r2SCAN+rVV10 run on RuFe3S8 (P2/m, no. 10) finished: rigidity modulus = 131 GPa, Young's modulus E = 311 GPa
Boltzmann equation in PBEsol run on Cd3HgGeTe6 (Cc, no. 9), temperature: 300 finished: directionally averaged lattice thermal conductivity κl at room temperature from the phonon BTE with PBEsol force constants = 0.34 W m-1 K-1, phonon thermal conductivity κph in the direction where it is lowest, from the Boltzmann equation with the PBEsol functional at room temperature = 0.32 W m-1 K-1, ratio of highest to lowest directional lattice thermal conductivity at room temperature from the Boltzmann transport equation with PBEsol = 1.12, phonon ⟨Γ/ω⟩ at room temperature (PBEsol, BTE) = 4.63 %, interband tunnelling share of κ_lat at room temperature (Boltzmann equation, PBEsol functional) = 30.59 %
r²SCAN run on Li2BeCl4 (Pnma) finished: calculated direct gap Eg^dir = 7.20 eV
Boltzmann equation in PET-MAD, on a structure that the potential relaxed and DFT didn't run on Ag3NaSi2O6 (Pca2_1, no. 29), temperature: 300 finished: MLIP-BTE fraction of phonon thermal conductivity arising from intermode tunneling at room temperature = 51.87 %, relative weight of the four-phonon channel in the scattering of phonons that carry heat, from MLIP-based Boltzmann transport at room temperature = 13.2 %, κ-weighted median phonon MFP (MLIP, BTE, 300 K) = 1.5 nm, MLIP lattice thermal conductivity in the a direction at room temperature from the phonon BTE = 0.77 W m-1 K-1, κ_lat along the b axis at room temperature from the phonon Boltzmann equation with a machine-learned potential = 1.45 W m-1 K-1, κL along c at room temperature (MLIP-BTE) = 0.71 W m-1 K-1
r2SCAN+U, Reuss's bound at 300 K run on ordered BeFeGe0.5Si0.5O4 (R3, no. 146) finished: KR (300 K, r2SCAN+U) = 145.8 GPa
r2SCAN+U run on MoPO4 (Cmcm) finished: min ω_opt(Γ) = 161 cm⁻¹
r2SCAN+rVV10 run on GaBi2O5 (C2/c, no. 15) finished: ρ_calc = 8.11 g/cm^3, cohesive energy Ec = 4.13 eV atom⁻¹, DOS at EF = 0.164 per eV per atom
r²SCAN run on ordered Mg0.5Zn0.5O (P3m1, no. 156), (11-20) surface finished: IP = 5.8 eV
r²SCAN run on Mg6PN3 (Ia-3, no. 206) finished: rigidity modulus = 59 GPa, Young's modulus E = 148 GPa
r2SCAN+U run on V3TaO8 (Immm, no. 71) finished: rigidity modulus = 101 GPa, Young's modulus E = 265 GPa
r2SCAN, for the best-conducting or the mean polarisation run on CuLaCsTe3 (Cmcm, no. 63) finished: lowest plasmon energy (best-conducting or mean polarization) = 1.30 eV
HSE06+D3 run on BiAs (Pnma) finished: ρ_calc = 9.12 g/cm^3